Computed values

Si7Ge3Sn4 [P1], neutral silicon vacancy defect (site 7 of 7), 28-atom cell, chemical potentials of the pure elements by MACE-MPA-0 (machine-learned potential) (remark: doubtful: a label or description may not fit the structure that was computed) -> formation energy 0.34 eV